First-principles data

hexagonal HfNi₇ [P6̄m2, no. 187] by mBEEF => density of states within about 0.2 eV of the Fermi level 0.943 states/eV per atom, spin polarisation near the Fermi level -65.03 %, largest spin moment on one atom 0.785 μB